| compound | symmetry | case | method | remark | result |
|---|---|---|---|---|---|
| hcp vanadium | - | - | DFT (PBE) | - | density of states within about 0.2 eV of the Fermi energy 1.806 states/eV per atom; ⟨vF⟩ 3.099 10⁵ m/s |
| BaSrTi2Se6 | P4/mmm | - | revPBE | doubtful | density of states within about 0.2 eV of the Fermi energy 0.328 states/eV per atom |
| HfVS4 | P-3m1, trigonal | - | DFT-LDA | doubtful | density of states within about 0.2 eV of the Fermi energy 0.309 states/eV per atom; near-EF spin polarization 65.88 % |
| Ni3CuIn2 | P-6m2, hexagonal | - | DFT (r2SCAN) | - | density of states within about 0.2 eV of the Fermi energy 0.501 states/eV per atom |
| Cr2In | I4/mmm, tetragonal | - | SCAN | - | density of states within about 0.2 eV of the Fermi energy 0.724 states/eV per atom; ⟨vF⟩ 3.652 10⁵ m/s |
| FePt2Mn | Pmmm, orthorhombic | - | DFT-LDA | not the ground state | density of states within about 0.2 eV of the Fermi energy 0.967 states/eV per atom; ⟨vF⟩ 3.402 10⁵ m/s; near-EF spin polarization -20.58 %; largest on-site spin moment 3.674 μ_B |
| La3Tl | Pm-3m, cubic | under biaxial strain of +2.4% in the (001) plane | MS2 | - | density of states within about 0.2 eV of the Fermi energy 1.347 states/eV per atom; ⟨vF⟩ 2.728 10⁵ m/s |
| PbV2SnO6 | Fm-3m, cubic | - | AM05 | - | density of states within about 0.2 eV of the Fermi energy 0.350 states/eV per atom; near-EF spin polarization 9.07 %; largest on-site spin moment 0.281 μ_B |
| TiIrPb | P-62m | at 2 GPa | PW91 | - | density of states within about 0.2 eV of the Fermi energy 0.909 states/eV per atom |
| Nb2Zr2N3 | I4/mmm | - | DFT (PBE) | - | density of states within about 0.2 eV of the Fermi energy 0.478 states/eV per atom |
| D022-TiGa3 | - | - | DFT-LDA | - | density of states within about 0.2 eV of the Fermi energy 0.359 states/eV per atom; ⟨vF⟩ 5.492 10⁵ m/s |
| TaVS5 | I4mm | at 1 GPa | optB88-vdW | - | density of states within about 0.2 eV of the Fermi energy 0.599 states/eV per atom |
| Ag3Ni | Pm-3m, cubic | - | DFT (PBEsol) | doubtful | density of states within about 0.2 eV of the Fermi energy 0.512 states/eV per atom |
| Fe3Pb | Fm-3m, cubic | - | DFT (PBE) | - | density of states within about 0.2 eV of the Fermi energy 0.966 states/eV per atom; ⟨vF⟩ 2.993 10⁵ m/s; near-EF spin polarization -51.22 %; largest on-site spin moment 2.680 μ_B |
| TaWSe4 | P-6m2, hexagonal | - | DFT-LDA | - | density of states within about 0.2 eV of the Fermi energy 0.443 states/eV per atom |
| simple cubic bismuth | Pm-3m, cubic | - | DFT-LDA | - | density of states within about 0.2 eV of the Fermi energy 0.523 states/eV per atom; ⟨vF⟩ 17.42 10⁵ m/s |